## Sm2Hg2W3O12(SeO4) (space group P1, no. 1)
r2SCAN+rVV10 results
formation energy: -2.2 eV per atom